DFT results

Nb₂Pd₉Bi in P4/mmm, substitutional Ta impurity at the Nb site (Ta_Nb), substitution level 1/4 by r²SCAN => a-axis lattice constant 3.975 angstrom, lattice parameter c 12.20 angstrom, average distance from the dopant site to its 12 nearest neighbors 2.771 angstrom, change in average atomic volume 0.011 %
SrIn₅ in Cmmm by WC (remark: doubtful: it includes the strain energy of another functional's geometry) => ΔEf -0.26 eV/atom
Mo₃N₂ (101̄1) in R3̄c, d_slab = 8.3 Å by BEEF-vdW => density of states within about 0.2 eV of the Fermi energy 0.689 states/eV per atom
ordered Mg₀.₂₅Hg₀.₇₅Se₀.₅Te₀.₅ in Pmm2, neutral vacancy on the Te sublattice (V_Te) (next to 2 Hg and 2 Mg), 32-atom supercell by HSE06 => calculated largest eigenvalue gap in the neighborhood of the Fermi level 1.027 eV, calculated electronic gap between occupied and empty levels 1.027 eV
Ca₂Ag (101̄0) in P6̄2m, d_slab = 7.1 Å by PET-OMat-S (machine-learned potential) => γ_surf 0.42 J m⁻²
ScNiAlN (100) in P4/nmm, d_slab = 9.9 Å by PBEsol => density of states within about 0.2 eV of the Fermi energy 0.502 states/eV per atom
caesium diuranate in C2/m, substitutional Ba impurity at the Cs site (Ba_Cs), 25% Ba doping by r²SCAN => total magnetic moment per cell 1 Bohr magnetons, maximum spin magnetic moment on a single atom 0.388 Bohr magnetons
SrHOI in C2/m by r²SCAN => ΔEf -2.10 eV/atom
TiVCrMn (110) in P4mm, d_slab = 4.1 Å by HSE06 (remark: doubtful: it includes the strain energy of another functional's geometry) => γ_surf 2.88 J m⁻²
ZrMnGe₂ in P4/nmm, substitutional vanadium impurity at the Mn site, substitution level 1/8 by r²SCAN (remark: doubtful: the reference from which the result counts may be unsound) => substitution energy -0.71 eV
YbZnPb (101̄0) in P6₃mc, d_slab = 16.3 Å by HSE06 (remark: doubtful: it includes the strain energy of another functional's geometry) => γ_surf 1.02 J m⁻²
Au₉CuIn₂ in P4/mmm, neutral Au self-interstitial (Auᵢ), 24-atom supercell by r²SCAN => density of states within about 0.4 eV of the Fermi energy 0.291 states/eV per atom
LiCrS2 in C2/m, neutral Cr-on-Li antisite, 32-atom cell by PBEsol => total magnetic moment per cell 4.956 Bohr magnetons, maximum spin magnetic moment on a single atom 3.352 Bohr magnetons
Mg3Y2Au4 in P-3m1 by r²SCAN+D3(BJ) => mean atomic volume 20.6 A^3/atom
Fe4CoPt in P2/m by LDA => magnetic moment per atom 2.17 μ_B/atom
rhodium(III) fluoride in Fd3̄m, neutral vacancy on the Rh sublattice (V_Rh), 32-atom supercell by HSE06 (remark: doubtful) => calculated largest eigenvalue gap in the neighborhood of the Fermi level 1.058 eV
TiNb2Ru3 in P-3m1, (11-20) surface, 4.4 Å film by HSE06 => calculated band gap 0.00 eV
AgBS₂, (100) film, ≈13-Å-thick layer with the outermost S substituted by Te, indices in the ordered crystal's lattice basis by HISS => ionization potential (IP) 5.91 eV
ZnGaSnSb₃ (100) in Imm2, d_slab = 8.8 Å by rev-vdW-DF2 => density of states within about 0.2 eV of the Fermi energy 0.271 states/eV per atom
V₅Ru₃ in Cmmm by PBEsol => calculated band gap 0.00 eV
ordered W₁.₅Mo₀.₅CuAl₅ in P4/mmm by PBEsol => density of states within about 0.4 eV of the Fermi energy 0.181 states/eV per atom
SrPtO₃ (110) in Cmcm, d_slab = 12.2 Å by MACE-MPA-0 (machine-learned potential) => γ_surf 1.24 J m⁻²
Sb6S4Te5 in Cm, sheet, 1 layer by mBEEF (remark: doubtful) => ionization potential (IP) 5.46 eV
Rb₂TlTb₃S₆ in C2/m by HSE06 => magnetic moment per atom 1.50 μ_B/atom
Sc₃GaO (110) in Cmcm, d_slab = 6.4 Å by r²SCAN+D3(BJ)-ATM => density of states within about 0.2 eV of the Fermi energy 0.948 states/eV per atom
Mg₅Au₃ in P6₃/mcm, substitutional Cd impurity at the Mg site (Cd_Mg) (8-fold site), substitution level 1/20 by LDA (remark: doubtful) => density of states within about 0.4 eV of the Fermi energy 0.322 states/eV per atom
Y3Sc4InN8 in P-4m2, Se substituting for N (site 2 of 4), 1 in 16 by r²SCAN => a-axis lattice constant 4.764 angstrom, lattice parameter c 9.429 angstrom, average distance from the dopant site to its 6 nearest neighbors 2.546 angstrom, change in average atomic volume 4.277 %
MgYAl₄ (100) in Immm, d_slab = 4.5 Å by LDA (remark: doubtful: it includes the strain energy of another functional's geometry) => γ_surf 1.22 J m⁻²
beta′-molybdic anhydride in P2₁/c, substitutional Hf impurity at the Mo site (Hf_Mo) (site 2 of 2), substitution level 1/8 by PBEsol (remark: doubtful: the moment doesn't fit the electron count, so bands are partly filled on this k-mesh) => total magnetic moment per cell 1.333 Bohr magnetons, maximum spin magnetic moment on a single atom 0.145 Bohr magnetons
WPO5 in C2/c, Cl substituting for O (site 2 of 3), 1 in 20 by r²SCAN => substitution energy 3.67 eV
In2MnZnF6 in Fm-3m, Ga substituting for Mn, 1 in 4 by r²SCAN (remark: doubtful: the moment doesn't fit the electron count, so bands are partly filled on this k-mesh) => total magnetic moment per cell 14.89 Bohr magnetons, maximum spin magnetic moment on a single atom 4.418 Bohr magnetons
MnCo2Sn in P4/mmm by PBEsol => density of states within about 0.4 eV of the Fermi energy 0.557 states/eV per atom, spin polarisation in the vicinity of the Fermi level 31.00 %, GH 86.70 GPa, E_VRH 225.7 GPa, C11 312.3 GPa, C12 89.71 GPa